1. Al3Ga4Sb4As3 (R3m, no. 160): HSE06 hybrid DFT theoretical smallest direct gap 0.389 eV